Simulation summary

PET-OMAD-S (machine-learned potential) gives V4C2PS (P-6m2, No. 187) (remark: without LO-TO splitting) an ω_max(Γ) of 664 1/cm.
PBEsol predicts that Ca5Au4Ge (P4/mmm, No. 123) (remark: without LO-TO splitting) has an ω_max(Γ) of 203 1/cm.
PBEsol gives HfZrCN (I-4m2, No. 119) (remark: without LO-TO splitting) an ω_max(Γ) of 601 1/cm.
PET-MAD-S 1.6 (machine-learned potential) predicts that Ti3VC2P2 (P3m1) (remark: without LO-TO splitting) has an ω_max(Γ) of 589 1/cm.
PBEsol predicts that BaLa3 (P4/mmm, No. 123) (remark: without LO-TO splitting) has an ω_max(Γ) of 101 1/cm.
PET-OMat-S (machine-learned potential) predicts that AuSnSb (P213, No. 198) (remark: without LO-TO splitting) has an ω_max(Γ) of 147 1/cm.
PBEsol predicts that RhCo (P-3m1, No. 164) (remark: without LO-TO splitting) has an ω_max(Γ) of 278 1/cm.
PET-OMAD-S (machine-learned potential) gives YAu6Al (C2/m, No. 12) (remark: without LO-TO splitting) an ω_max(Γ) of 236 1/cm.
MACE-MPA-0 (machine-learned potential) predicts that CoPd4Al5 (P4/mmm, No. 123) (remark: without LO-TO splitting) has an ω_max(Γ) of 333 1/cm.
PBEsol predicts that Ta5Mo4Pt (P4/mmm) (remark: without LO-TO splitting) has an ω_max(Γ) of 251 1/cm.
PBEsol predicts that PtTe5 (Cmmm) (remark: without LO-TO splitting) has an ω_max(Γ) of 166 1/cm.
PET-OMat-S (machine-learned potential) gives Fe3Ir (Pmmn, No. 59) (remark: without LO-TO splitting) an ω_max(Γ) of 243 1/cm.